Computed values

formula	symmetry	functional	remark	result
triclinic ClHgI₂	#1	SCAN+rVV10	doubtful	harmonic mean of the directional hole effective masses 1.841 m_0
orthorhombic ClScSe	#59	LDA	doubtful	harmonic mean of the directional hole effective masses 0.471 m_0
BaYBS4	C2/m	WC	-	harmonic mean of the directional hole effective masses 0.869 m_0
rhombohedral CsIrS₂	#166	LDA	-	harmonic mean of the directional hole effective masses 0.758 m_0
tetragonal CaLi₄N₂	#141	PBEsol	-	harmonic mean of the directional hole effective masses 3.291 m_0; G_Hill 35.93 GPa; E_VRH 90.34 GPa; c11 147.2 GPa; c12 14.10 GPa
hexagonal AlRbSi	#187	WC	-	harmonic mean of the directional hole effective masses 0.256 m_0; G_Hill 22.46 GPa; E_VRH 54.99 GPa; c11 102.7 GPa; c12 32.93 GPa
orthorhombic AcAg₂BS₄	#23	PBEsol	-	harmonic mean of the directional hole effective masses 0.422 m_0; G_Hill 28.61 GPa; E_VRH 76.66 GPa; ν_VRH 0.340; polycrystalline longitudinal sound velocity 4.344 km s⁻¹
Ag2HgZrSTe3	Cm	r2SCAN	-	harmonic mean of the directional hole effective masses 0.511 m_0
tetragonal AgCuMgSe₄Si	#82	LDA	-	harmonic mean of the directional hole effective masses 0.244 m_0; excess enthalpy over a mechanical mixture of I4̄2m MgCu₂SiSe₄ and I4̄2m MgAg₂SiSe₄ -0.748 meV/atom
tetragonal CdMgP₄Sn₂	#82	SCAN	-	harmonic mean of the directional hole effective masses 0.247 m_0
monoclinic Cl₄LiY	#12	r²SCAN+D3(BJ)	doubtful	harmonic mean of the directional hole effective masses 1.857 m_0
hexagonal ordered Mo₀.₇₅W₀.₂₅N₂	#187	HSE06	-	harmonic mean of the directional hole effective masses 0.377 m_0; G_Hill 243.1 GPa; E_VRH 601.2 GPa; c11 607.3 GPa; c12 199.8 GPa; c13 207.0 GPa
cubic Li₃NaSe₄Zr	#215	WC	-	harmonic mean of the directional hole effective masses 1.624 m_0; G_Hill 6.13 GPa; E_VRH 16.55 GPa; c11 36.63 GPa; c12 9.49 GPa
monoclinic Cd₂Hg₂Se₃Te	#6	HSE06	doubtful: the gap is so narrow that the bands may be inverted	harmonic mean of the directional hole effective masses 0.093 m_0
monoclinic Rb₃Sc₃Se₂Te₄	#12	r²SCAN+D3(BJ)-ATM	-	harmonic mean of the directional hole effective masses 0.356 m_0; excess enthalpy over a mechanical mixture of R3̄m RbScTe₂ and R3̄m RbScSe₂ 14.68 meV/atom
Ca6ZrSe8	Fm-3m	r2SCAN	-	harmonic mean of the directional hole effective masses 0.533 m_0
rhombohedral Mg₄NaSb₃	#166	PBEsol	-	harmonic mean of the directional hole effective masses 0.275 m_0; G_Hill 19.48 GPa; E_VRH 48.41 GPa; c11 70.98 GPa; c12 27.82 GPa
InGaSSe	Pm	PBEsol+D3(BJ)	-	harmonic mean of the directional hole effective masses 0.313 m_0
monoclinic Cd₂HgIn₃S₃Sb₃	#8	HSE06	doubtful: the gap is so narrow that the bands may be inverted	harmonic mean of the directional hole effective masses 0.106 m_0
monoclinic AlGaTe₃	#11	LDA	-	harmonic mean of the directional hole effective masses 0.369 m_0
monoclinic Bi₄ClI₃S₄	#8	r²SCAN+D3(BJ)	doubtful	harmonic mean of the directional hole effective masses 1.257 m_0
tetragonal AsLiN₂	#122	revTPSS	doubtful	harmonic mean of the directional hole effective masses 0.638 m_0
tetragonal Na₂SbSe₄Tl	#121	r²SCAN-L	doubtful	harmonic mean of the directional hole effective masses 1.355 m_0
rhombohedral SSe₃Tl₃V	#160	r2SCAN	doubtful	harmonic mean of the directional hole effective masses 0.843 m_0
monoclinic Ag₂Cd₂Cs₂SeTe₃	#5	r²SCAN+D3(BJ)-ATM	doubtful	harmonic mean of the directional hole effective masses 0.493 m_0
tetragonal Al₂N₄SnZn	#82	r2SCAN	-	harmonic mean of the directional hole effective masses 0.595 m_0
monoclinic AlAsB₃P₃	#6	r²SCAN+rVV10	-	harmonic mean of the directional hole effective masses 0.354 m_0
rhombohedral F₂HLa	#160	TASK	doubtful	harmonic mean of the directional hole effective masses 4.087 m_0
tetragonal BiIn₂Pt₄SbTi₄	#82	r²SCAN+SOC	-	harmonic mean of the directional hole effective masses 0.732 m_0
Zn5S2Se2Te	I-4m2	r2SCAN	doubtful	harmonic mean of the directional hole effective masses 0.352 m_0
monoclinic NaO₃Zr	#12	PBEsol	doubtful	harmonic mean of the directional hole effective masses 5.895 m_0
tetragonal Bi₄Pd₄Zr₃	#121	r²SCAN+SOC	-	harmonic mean of the directional hole effective masses 0.600 m_0